Computed values

[r2SCAN+rVV10] non-crystalline SiO2 with 4.1 surface OH per nm², reaction O-SiH2(NEt2)* → O-SiH2(NHEt)* + CH2=CH2 (alkene elimination; following O-H* + SiH2(NEt2)2 → O-SiH2(NEt2)* + HNEt2; the grafted Si is bonded to one O of the surface), 1.45 nm² slab cell (remark: one patch of a glass that a learned potential made): Bader partial charge of the reacting oxygen atom at the transition state = -1.49 e, Bader partial charge of the reacting nitrogen atom at the transition state = -1.45 e